DFT results

## Sr₂FeO₃F (space group I4mm, No. 107), neutral strontium vacancy defect (v_{Sr}) (next to 4 F and 5 O), 28-atom supercell
r2SCAN+rVV10 results
net spin moment of the cell: 2 μB
largest spin moment on one atom: 3.776 μB

## Sr₃Al₂As₄ (space group C2/c, No. 15), nickel on the aluminum site (Ni_{Al}), sublattice concentration 1/8
r2SCAN results
net spin moment of the cell: 1 μB
largest spin moment on one atom: 0.863 μB

## ordered Cd₀.₂₅Zn₀.₇₅O (space group Pm, No. 6), neutral zinc vacancy defect (v_{Zn}) (site 1 of 6), 32-atom supercell
r2SCAN+D3(BJ) results
net spin moment of the cell: 1.987 μB
largest spin moment on one atom: 0.448 μB

## Mg₃MnO₄ (space group Pmmm, No. 47), nitrogen on the oxygen site (N_{O}) (site 1 of 3), sublattice concentration 1/16
TASK results
remark: doubtful
net spin moment of the cell: 0.006 μB
largest spin moment on one atom: 4.509 μB

## In2GaAlN4 (space group P-42m), neutral Ga vacancy, 32-atom cell
HSE06 results
net spin moment of the cell: 3 μB
largest spin moment on one atom: 0.546 μB

## GeBrAt (space group P3m1, No. 156), neutral astatine vacancy defect (v_{At}), 27-atom supercell
LDA results
remark: doubtful
net spin moment of the cell: 0.002 μB
largest spin moment on one atom: 0.000 μB

## Sr₂Fe₂OS₂F₂ (space group I4/mmm, No. 139), neutral oxygen vacancy defect (v_{O}), 36-atom supercell
r2SCAN results
remark: doubtful
net spin moment of the cell: 30 μB

## ZrVO4 (space group C2/m), F substituting for O (site 2 of 4), 12.5% F
r2SCAN results
net spin moment of the cell: 3 μB
largest spin moment on one atom: 1.602 μB

## FrAuCl₃ (space group I4/mmm, No. 139), zinc on the gold site (Zn_{Au}) (4-fold site), sublattice concentration 1/8
AM05 results
remark: doubtful: the moment doesn't fit the electron count, so bands are partly filled on this k-mesh
net spin moment of the cell: 0.501 μB
largest spin moment on one atom: 0.089 μB

## InGa₂AlP₄ (space group P3m1, No. 156), neutral aluminum vacancy defect (v_{Al}), 32-atom supercell
PBEsol results
remark: doubtful: the moment doesn't fit the electron count, so bands are partly filled on this k-mesh
net spin moment of the cell: 0.666 μB
largest spin moment on one atom: 0.104 μB

## kesterite Cu₂ZnGeS₄, platinum on the zinc site (Pt_{Zn}), sublattice concentration 1/5
TASK results
net spin moment of the cell: 2 μB
largest spin moment on one atom: 0.682 μB

## Fe5Al8 (space group I-43m), Au substituting for Al (12-fold site), 1 in 16
r2SCAN results
remark: doubtful
net spin moment of the cell: 17.66 μB

## Cs₂SbSnH (space group P1̄, No. 2), neutral copper at an interstitial site (Cuᵢ), 30-atom supercell
BEEF-vdW results
net spin moment of the cell: 1.001 μB
largest spin moment on one atom: 0.221 μB

## Y₃BiO₆ (space group R3̄, No. 148), germanium on the bismuth site (Ge_{Bi}) (site 2 of 2), sublattice concentration 1/4
PBEsol results
net spin moment of the cell: 1 μB
largest spin moment on one atom: 0.247 μB

## Ba3NF3 (space group P21/m), Se substituting for N, 1 in 4
LDA results
remark: doubtful: the moment doesn't fit the electron count, so bands are partly filled on this k-mesh
net spin moment of the cell: 0.701 μB
largest spin moment on one atom: 0.014 μB

## r-BN (space group R3m, No. 160), oxygen on the nitrogen site (O_{N}), sublattice concentration 1/32
rVV10 results
remark: doubtful: the moment doesn't fit the electron count, so bands are partly filled on this k-mesh
net spin moment of the cell: 0.704 μB
largest spin moment on one atom: 0.026 μB

## BaB2PbO6 (space group R-3), F substituting for O, 1 in 24
r2SCAN results
net spin moment of the cell: 1 μB
largest spin moment on one atom: 0.167 μB

## CsKAs2P (space group Fmmm), S substituting for As, 1 in 12
LDA results
remark: doubtful: the moment doesn't fit the electron count, so bands are partly filled on this k-mesh
net spin moment of the cell: 0.521 μB
largest spin moment on one atom: 0.097 μB

## Li₄RuH₆ (space group R3̄c, No. 167), neutral antisite ruthenium on the lithium sublattice (Ru_{Li}) (8-fold site), 44-atom supercell
r2SCAN results
net spin moment of the cell: 1 μB
largest spin moment on one atom: 0.500 μB

## In7NP3As3 (space group Imm2), neutral In vacancy (site 6 of 7), 28-atom cell
r2SCAN results
remark: doubtful: the cell isn't fully relaxed
net spin moment of the cell: 2.252 μB
largest spin moment on one atom: 0.799 μB

## ZrGeO₄ (space group C2/c, No. 15), ruthenium on the zirconium site (Ru_{Zr}), sublattice concentration 1/4
WC results
net spin moment of the cell: 2 μB
largest spin moment on one atom: 1.382 μB

## Ag₂CdSiS₄ (space group Pmn2₁, No. 31), gallium on the cadmium site (Ga_{Cd}), sublattice concentration 1/4
LDA results
remark: doubtful
net spin moment of the cell: 0.360 μB
largest spin moment on one atom: 0.084 μB

## delafossite LaCuO2 (space group R-3m), Mo substituting for La, 1 in 13
r2SCAN results
net spin moment of the cell: 3.002 μB

## tetragonal SrTiO3 (space group I4/mcm), Ag substituting for Ti, 1 in 8
HSE06 results
remark: doubtful
net spin moment of the cell: 0.500 μB
largest spin moment on one atom: 0.214 μB

## GaS (space group R3̄m, No. 166), tungsten on the gallium site (W_{Ga}), sublattice concentration 1/14
LDA results
net spin moment of the cell: 1 μB
largest spin moment on one atom: 0.536 μB

## ScAlO3 perovskite (space group Pnma), Li substituting for Sc, 1 in 8
PBEsol results
remark: doubtful: the moment doesn't fit the electron count, so bands are partly filled on this k-mesh
net spin moment of the cell: 1.568 μB
largest spin moment on one atom: 0.329 μB

## Li₄CuNBr₂ (space group Immm, No. 71), tellurium on the bromine site (Te_{Br}), sublattice concentration 1/10
WC results
net spin moment of the cell: 0.999 μB
largest spin moment on one atom: 0.104 μB

## Ba2ScSbO6 (space group Fm-3m), P substituting for O, 1 in 24
BLYP results
net spin moment of the cell: 1 μB
largest spin moment on one atom: 0.657 μB

## β-Al₂TiO₅ (space group Cmcm, No. 63), tellurium on the aluminum site (Te_{Al}), sublattice concentration 1/12
r2SCAN+rVV10 results
net spin moment of the cell: 0.999 μB
largest spin moment on one atom: 0.552 μB

## Ba₃NiO₄ (space group R3̄c, No. 167), arsenic on the oxygen site (As_{O}) (next to 1 Ni), sublattice concentration 1/16
TM results
net spin moment of the cell: 7 μB
largest spin moment on one atom: 1.355 μB

## Mg₂InSbN₄ (space group Pmn2₁, No. 31), germanium on the antimony site (Ge_{Sb}), sublattice concentration 1/4
PBEsol+SOC results
remark: doubtful: the moment doesn't fit the electron count, so bands are partly filled on this k-mesh
net spin moment of the cell: 0.893 μB
largest spin moment on one atom: 0.201 μB
largest orbital moment on one atom, in size: 0.001 μB

## FrMnSb (space group P4/nmm, No. 129), silicon on the antimony site (Si_{Sb}), sublattice concentration 1/8
r2SCAN+rVV10 results
net spin moment of the cell: 0.977 μB
largest spin moment on one atom: 4.376 μB